First-principles data

| Formula | Case | Functional | Remark | Adsorption energy difference from the bare surface (positive if weaker) [eV] |
|---|---|---|---|---|
| Mo(PhEt)2 adsorbed on Mo(321) precovered with 9.0 NH per nm² | 1.67 nm² cell, PhEt: ethylbenzene | optB88-vdW//rev-vdW-DF2 | the same calculation in rev-vdW-DF2 missed its lab check on clean surfaces; an adsorbate's ring lies on the surface, and has nearly left its metal; the search may have missed a lower arrangement of the layer; it binds differently on the clean surface | 4.64 |
| HCOOH adsorbed on Ir(211) precovered with 1.6 hfac per nm² | 1.82 nm² cell, hfac: hexafluoroacetylacetonate | RPBE//rev-vdW-DF2 | the same calculation in rev-vdW-DF2 missed its lab check on clean surfaces; the clean surface's cell may differ in width | -0.18 |